cubic Y2O3, Al–O complex (Al_Y–O_i), C1-symmetric defect with net charge 0 by RPBE at r²SCAN's lattice => O-O bond distance at the defect site 1.502 Å, average Al–O bond length over 2 bonds to the defect Al 1.868 Å